PtRuY2C (P4/mmm) / DFT-r2SCAN / resistivity times mean free path along worst axis: 29.1 ×10⁻¹⁶ Ω m²